Simulation summary

[r2SCAN] CaCu4P2 (R-3m), +0.5% biaxial strain in the (0001) plane: atomic volume = 14.8 A^3/atom
[rVV10] H2HgNCl (Pmma, #51), +0.5% uniaxial strain along [010]: softest optical mode frequency at q = 0 (negative if unstable) = 42.19 cm⁻¹
[HSE06] TiRhPt (Imm2, #44): atomic volume = 14.8 A^3/atom
[r2SCAN] Ga4In2PSb5 (P3m1, #156): a-axis length = 4.362 Å, c = 21.45 Å, theoretical density = 5.396 g cm⁻³, mean nearest-neighbor separation = 2.628 Å, shortest Sb–neighbor distance in the first coordination shell = 2.645 Å, largest Sb–ligand distance in the first coordination shell = 2.813 Å